Computed values

Within rev-vdW-DF2//r²SCAN+rVV10, MoO2Cl2 on the 2×1 reconstructed Si(100) surface terminated by one H per dimer atom (molecular adsorption, coverage 0.85 nm⁻²) (remark: not checked against measurements; at best metastable, as a reacted form is lower in r2SCAN+rVV10) is found to have an adsorption energy E_ads (negative = exothermic) of -0.39 eV.
SiMe3Cl adsorbed on dried amorphous SiO2, with strained, exposed Si and 1.4 free OH per nm² (molecular adsorption, coverage 0.69 nm⁻²) was studied in rev-vdW-DF2//r²SCAN+rVV10 (remark: the same calculation in r2SCAN+rVV10 missed its lab check; one small patch, and a learned potential made the glass; the surface is metastable, as it has a lower form), where its adsorption energy E_ads (negative = exothermic) equals -0.63 eV.
Within RPBE-D3//r²SCAN+rVV10, HNEtMe adsorbed on amorphous HfO2 with 6.7 OH per nm² (molecular adsorption, coverage 0.84 nm⁻²) (remark: not checked against measurements; one small patch, and a learned potential made the glass) is found to have an adsorption energy E_ads (negative = exothermic) of -1.25 eV.
adsorbed HfCl4 on bare amorphous Al2O3 (molecular adsorption, coverage 0.90 nm⁻²) was studied in rev-vdW-DF2//r²SCAN+rVV10 (remark: not checked against measurements; one small patch, and a learned potential made the glass; at best metastable, as a reacted form is lower in r2SCAN+rVV10), where its adsorption energy E_ads (negative = exothermic) equals -2.72 eV.
chd adsorbed on Ru(0001) precovered with 9.8 O per nm² (1.02 nm² cell, chd: 1,3-cyclohexadiene) was studied in RPBE//rev-vdW-DF2 (remark: the same calculation in rev-vdW-DF2 missed its lab check on clean surfaces; the layer rearranges into a higher form than its reference, and a lower one may exist), where its E_ads (negative if bound) equals 0.57 eV and its ΔΔE_ads vs. clean surface (positive = weaker binding) equals 1.29 eV.
Mo(C6H6)2 on β-Si3N4(0001) with 6.0 F and 6.0 NH per nm² (molecular adsorption, coverage 0.67 nm⁻²) was studied in rev-vdW-DF2//r²SCAN+rVV10 (remark: not checked against measurements), where its adsorption energy E_ads (negative = exothermic) equals -0.43 eV.
MoO2I2 adsorbed on Mo(111) was studied in optB88-vdW//rev-vdW-DF2 (remark: the same calculation in rev-vdW-DF2 missed its lab check; a bond is so stretched that an adsorbate may be little more than its pieces; some starts fell apart, so it may be short-lived), where its E_ads (negative if bound) equals -7.18 eV and its formation energy ΔE_f with respect to solid molybdenum and gaseous HI, H2O and H2 equals -8.09 eV.